Computed values

Compound; Symmetry; System; Functional; Remark; Surface energy σ [J/m²]; experiment
B2NAs; C2/m; (010) surface, 5.3 Å film; PET-OMAD-S (machine-learned potential); -; 0.84; -
orthorhombic silver indium disulfide; -; (010) surface plane, 4.1 Å film; DFT-r2SCAN; -; 0.39; -
ordered Mg₀.₈Zn₀.₂O; C2/m; (100) surface plane, 8.6 Å film; DFT-r2SCAN; -; 3.35; -
AuCuSn2; P-3m1; (10-10) surface, 7.3 Å film; DFT-PBEsol; -; 0.86; -
ordered MgS₀.₅Se₀.₅; P3m1; (112̄0) surface plane, 6.2 Å film; PET-OMat-S (machine-learned potential); -; 0.48; -
SnGeO4; I41md; (110) surface, 4.7 Å film; MACE-MPA-0 (machine-learned potential); -; 0.85; -
ScAu2In; Fm-3m; (110) surface, 7.1 Å film; DFT-PBEsol; -; 1.11; -
InGaAl2P4; P3m1; (11-20) surface, 7.8 Å film; SCAN; doubtful: it includes the strain energy of another functional's geometry; 0.79; -
Au₃AgIn; P3m1; (112̄0) surface plane, 4.6 Å film; DFT-r2SCAN; doubtful: it includes the strain energy of another functional's geometry; 0.79; -
AlB2-type zirconium boride; P6/mmm; (112̄0) surface plane, 6.3 Å film; DFT (LDA); -; 3.97; -
Ba2PCl; R-3m; (11-20) surface, 9.1 Å film; DFT-PBEsol; doubtful: it includes the strain energy of another functional's geometry; 0.61; -
tetragonal γ-lithium aluminium oxide; -; (001) surface plane, 7.9 Å film; SevenNet-l3i5+D3(BJ) (machine-learned potential); -; 1.96; -
ordered NiGe₀.₅Si₀.₅; P2₁; (100) surface plane, 9.3 Å film; DFT-PBE; -; 0.56; -
In₅N₂P₂As; I4̄m2; (100) surface plane, 3.9 Å film; DFT-PBEsol; -; 0.54; -
titanium orthosilicate (TiSiO₄); Pmn2₁; (100) surface plane, 7.0 Å film; DFT-PBE; doubtful: it includes the strain energy of another functional's geometry; 1.59; -
hcp nickel; P6₃/mmc; (0001) surface plane, 14.3 Å film; ADP (force field); -; 1.92; Ni (Fm-3m): mean surface energy 1.73 J/m²
CoAg; R-3m; (10-10) surface, 3.9 Å film; DFT-r2SCAN; doubtful: it includes the strain energy of another functional's geometry; 1.30; -
Pb3S2Se; Immm; (001) surface, 12.7 Å film; DFT-PBEsol; -; 0.42; -
ordered Cd₀.₂Hg₀.₈Se; I4̄m2; (100) surface plane, 8.9 Å film; r2SCAN+D3(BJ); doubtful: it includes the strain energy of another functional's geometry; 0.31; -
TiNbCN; P4/mmm; (110) surface plane, 6.5 Å film; PET-OMat-S (machine-learned potential); -; 1.07; -
ordered In₀.₅Al₀.₅N; R3̄m; (112̄0) surface plane, 4.6 Å film; PET-OMAD-S (machine-learned potential); -; 2.12; -
Ti₂Ag; I4/mmm; (001) surface plane, 12.1 Å film; MACE-MPA-0 (machine-learned potential); -; 2.51; -
Ga₂NAs; R3m; (112̄0) surface plane, 7.2 Å film; PET-MAD-S 1.6 (machine-learned potential); -; 0.27; -
CoPd; Pmmn; (100) surface plane, 9.2 Å film; MEAM (force field); -; 2.03; -